DFT results

AlGa3P4 (space group P-43m) | DFT-PBEsol (remark: doubtful: it includes the strain energy of another functional's geometry) | ΔH_mix relative to AlP (F-43m) and GaP (F-43m) 2.881 meV atom⁻¹
Y2GaInN4 (11-20) (space group R-3m), t_film = 5.0 Å | HSEsol | EA 3.05 eV
BiSbSTe2 (space group R3m), two-dimensional crystal, 2 ML | PBE+D3(BJ) (remark: doubtful) | valence band maximum below the vacuum level 4.88 eV
tantalum, (001)-oriented film, thickness t ≈ 10 Å | DFT-PBE | computed bandgap 0.00 eV
Ga3Se2S (space group Cm), two-dimensional crystal, 2 ML | HSE06@PBE | computed lowest direct band-gap energy E_dir 2.409 eV
SnCuO2 (space group P4mm), two-dimensional crystal, 1 monolayer | DFT (r2SCAN) (remark: doubtful: it includes the strain energy of another functional's geometry) | cleavage energy E_cl 0.04 J/m²
SnSiO4 (100) (space group P-42_1m), t_film = 11.3 Å | DFT-PBE | surface energy per unit area 0.71 J/m²
Zn6Te2SSe3 (space group C2) | Stillinger-Weber (force field) | shear modulus (VRH average) 33.03 GPa | Young's modulus (Voigt–Reuss–Hill average) 86.52 GPa | maximum zone-centre vibrational frequency of the computational cell 413.8 cm⁻¹ | ΔH_mix relative to Zn2SSe (P-4m2) and Zn2TeSe (P-4m2) 9.096 meV atom⁻¹ | VRH Poisson's ratio 0.310 | polycrystalline P-wave velocity 4.784 km s⁻¹
MgO, (001) film, about 8 Å thick, with Te for the outermost O | PBE+D3(BJ) | N(E) within ~0.2 eV of E_F 0.299 states/eV per atom
ScZnInO4 (space group R3m), (11-20) surface, 6.9 Å film | DFT-PBE | surface energy per unit area 0.97 J/m²
SnF2 (space group P41212), (001) surface, 6.4 Å film | DFT-PBE | EA 2.75 eV
SnSi3C4 (11-20) (space group P3m1), t_film = 6.4 Å | DFT-PBE | surface energy per unit area 1.97 J/m²
Ag4SeTe (010) (space group Pc), t_film = 8.7 Å | SCAN (remark: doubtful: it includes the strain energy of another functional's geometry) | surface energy per unit area 0.41 J/m²
FeSi-type ruthenium monosilicide, As substitutional on Si, substituted fraction x = 1/16 | DFT-PBE | lattice constant a 4.749 Å | average distance from the dopant site to its 13 nearest neighbors 2.771 Å | atomic volume change ΔΩ/Ω_0 0.962 %
TiCoSi (space group Pnma) | DFT-PBE | atomic volume 13.0 Å3/atom
TaNbSe2Te2 (space group P-6m2) | DFT-PBEsol (remark: doubtful) | N(E) within ~0.4 eV of E_F 0.783 states/eV per atom
GeSiO4 (001) (space group P-42_1m), t_film = 11.2 Å | HSE06@PBE | EA 4.91 eV
alpha-MgH2 (space group P42/mnm), Cu substituting for Mg, 1 in 16 | mBJ | net magnetic moment of the simulation cell (spin only) 1 Bohr magnetons | max. atomic spin moment m_s 0.561 Bohr magnetons
Sc3GaO6 (space group R3) | MACE-MPA-0 (machine-learned potential) | ΔH_mix relative to Sc2O3 (R-3c) and Ga2O3 (R-3c) 20.55 meV atom⁻¹
CuPt-ordered GaAlAs2 (11-20), t_film = 8.0 Å | revPBE (remark: doubtful: it includes the strain energy of another functional's geometry) | surface energy per unit area 0.53 J/m²
Ga4AlAs4Sb (space group Cm) | DFT (r2SCAN) | hole effective mass m_h* harmonically averaged over directions 0.150 m0
Si6CGe5 (space group P3m1), neutral vacancy on the Ge sublattice (site 4 of 5), 36-atom host supercell | revTPSS | N(E) within ~0.4 eV of E_F 0.226 states/eV per atom
BaCdSbF (100) (space group P4/nmm), t_film = 9.3 Å | DFT-PBE | valence band maximum below the vacuum level 3.21 eV
WMoS2Se2 (space group P-6m2), Sb substituting for W, 25% Sb | DFT (LDA) (remark: doubtful) | net magnetic moment of the simulation cell (spin only) 0.183 Bohr magnetons | max. atomic spin moment m_s 0.048 Bohr magnetons